Simulation summary

Within rVV10, ZrTiSe4 [P2/m] (-3% uniaxial strain along [010]) is found to have a d_max from Se to its first coordination shell of 2.709 Å and a mean lateral strain ε_lat of 0.729 %.
Ge2Si [P3m1] (-1.5% biaxial strain in the (0001) plane) was studied in DFT-r2SCAN, where its out-of-plane strain ε_⊥ for the (0001) orientation equals 0.520 %.
Within r²SCAN+D3(BJ)-ATM, LuAl3O6 [R3] is found to have a static k value of 12.3.
intermetallic NbWMoFe [Imm2] was studied in PBEsol+DMFT, where its largest long-lived d-shell local moment in the paramagnetic state equals 1.152 Bohr magnetons, its largest instantaneous d-shell moment m_inst equals 2.058 Bohr magnetons and its ratio of the quasiparticle effective mass to the band mass equals 2.142.
BAl5N4P2 [P3m1] was studied in PET-MAD-S 1.6 (machine-learned potential), where its atomic volume equals 12.1 Å^3/atom.
BaYAgS2Se [Cmcm] was studied in TASK, where its directional harmonic mean hole mass ⟨1/m_h*⟩⁻¹ equals 0.679 m₀.
Within DD-r²SCANH, intermetallic LiTiRhPb [F-43m] (on the lattice of LiZrRhPb) is found to have a theoretical band-gap energy of 1.19 eV.
Within DFT-PBEsol, Mn5Sn [Cmmm] (on the lattice of Mn5Ge) (remark: without LO-TO splitting) is found to have an ω_max(Γ) of 352 cm-1.
intermetallic CrRh2Sn [I4/mmm] (-1% uniaxial strain along [110]) was studied in TM, where its theoretical band-gap energy equals 0.00 eV.
Hg2SnSiAs4 [I-4] (-1% biaxial strain in the (001) plane) was studied in PET-MAD-S 1.6 (machine-learned potential), where its lowest zone-center optical phonon frequency (negative if imaginary) equals 31.04 cm-1.
intermetallic MoNi [Pmma] was studied in rVV10, where its enthalpy of formation equals -0.02 eV/atom.
Within BEEF-vdW, intermetallic TiPt5 [Cmmm] (on the lattice of TiRu5) is found to have an average DOS within approximately ±0.2 eV of the Fermi level of 0.782 states/eV per atom.